## WCrO6 (space group P4/mmm, #123)
PBEsol results
crystal density: 5.383 g/cm^3
avg. NN distance rNN: 1.834 Å
unit cell dimension a: 3.726 Å
lattice parameter c: 7.371 Å
average Cr-site bond length (6 nearest neighbors): 1.837 Å

## La2AsO2 (space group I4/mmm)
PBEsol results
crystal density: 6.159 g/cm^3
avg. NN distance rNN: 2.564 Å
unit cell dimension a: 3.940 Å
lattice parameter c: 13.36 Å
average As-site bond length (20 nearest neighbors): 3.732 Å

## YV2CoH6 (space group Amm2, #38)
LDA results
crystal density: 5.588 g/cm^3
avg. NN distance rNN: 1.710 Å
unit cell dimension a: 4.408 Å
b: 3.309 Å
lattice parameter c: 10.42 Å
average Y-site bond length (7 nearest neighbors): 2.183 Å

## TaW3C2 (space group P63/mmc, #194)
PBEsol results
crystal density: 16.41 g/cm^3
avg. NN distance rNN: 2.255 Å
unit cell dimension a: 3.005 Å
lattice parameter c: 19.58 Å
average Ta-site bond length (12 nearest neighbors): 2.985 Å

## ordered Hg0.5Mg0.25Zn0.25S (space group P3m1, #156), P3m1 order with 30% unlike pairs
PBEsol results
crystal density: 5.557 g/cm^3
avg. NN distance rNN: 2.434 Å
unit cell dimension a: 4.021 Å
lattice parameter c: 26.43 Å

## ordered Na0.75Rb0.25F (space group Cmmm, #65), Imma order with 42% unlike pairs
PBE results
crystal density: 3.042 g/cm^3
avg. NN distance rNN: 2.429 Å
unit cell dimension a: 7.124 Å
b: 10.03 Å
lattice parameter c: 3.519 Å

## ordered ReS0.75Se1.25 (space group P3m1, #156)
PBE+D3(BJ) results
crystal density: 9.493 g/cm^3
avg. NN distance rNN: 2.459 Å
unit cell dimension a: 3.143 Å
lattice parameter c: 25.27 Å
average Re-site bond length (6 nearest neighbors): 2.486 Å

## κ-Fe3AlC (space group Pm-3m, #221), -0.75% uniaxial strain along [001]
PBEsol results
crystal density: 6.734 g/cm^3
avg. NN distance rNN: 2.004 Å
smallest first-neighbour distance of carbon: 1.842 Å
longest C–neighbour distance in the first coordination sphere: 1.859 Å
mean transverse normal strain: 0.134 %

## Ag6BiSbO8 (space group P2, #3)
PBEsol results
crystal density: 8.165 g/cm^3
avg. NN distance rNN: 2.132 Å
unit cell dimension a: 5.582 Å
b: 7.161 Å
lattice parameter c: 5.746 Å
conventional unit-cell parameter β: 101.7 °

## ordered RuNiGe0.5Si1.5 (space group Pm, #6)
PBEsol results
crystal density: 7.636 g/cm^3
avg. NN distance rNN: 2.354 Å
unit cell dimension a: 5.546 Å
b: 3.004 Å
lattice parameter c: 6.219 Å
conventional unit-cell parameter β: 90.55 °

## La2TiScO6 (space group R-3, #148)
PBE results
crystal density: 5.939 g/cm^3
avg. NN distance rNN: 2.117 Å
unit cell dimension a: 5.774 Å
lattice parameter c: 13.55 Å
average Sc-site bond length (3 nearest neighbors): 2.107 Å

## LuGa3O6 (space group Cm, #8)
PBE results
remark: doubtful
crystal density: 6.261 g/cm^3
average Lu-site bond length (4 nearest neighbors): 2.213 Å

## Nb2CPb (space group P63/mmc, #194)
r2SCAN results
crystal density: 10.16 g/cm^3
avg. NN distance rNN: 2.419 Å
unit cell dimension a: 3.307 Å
lattice parameter c: 13.98 Å
average Pb-site bond length (12 nearest neighbors): 3.183 Å

## Mo2HfCN2 (space group P3m1, #156)
PBEsol results
crystal density: 10.79 g/cm^3
avg. NN distance rNN: 2.155 Å
unit cell dimension a: 3.071 Å
lattice parameter c: 7.733 Å
average Mo-site bond length (6 nearest neighbors): 2.180 Å

## NbWFe2Ga4Ge4 (space group I-42m, #121)
LDA results
remark: not the ground state
crystal density: 8.665 g/cm^3
avg. NN distance rNN: 2.505 Å
unit cell dimension a: 5.556 Å
lattice parameter c: 11.89 Å
average Nb-site bond length (12 nearest neighbors): 2.680 Å

## C15 YCo2
PBEsol results
crystal density: 7.863 g/cm^3
avg. NN distance rNN: 2.633 Å
unit cell dimension a: 7.043 Å
average Y-site bond length (16 nearest neighbors): 2.952 Å
measured: a = 7.21 Å (MgCu2 type (C15))